Bi2Te3-type indium(III) telluride, +2.4% biaxial strain in the (0001) plane | r2SCAN+D3(BJ) | computed band gap 0.00 eV; vs experiment: unstrained In2Te3 (α, F-43m): band gap 1.1 eV (298 K)
Hg6Sb3As (space group R-3m) | HSEsol | computed band gap 0.00 eV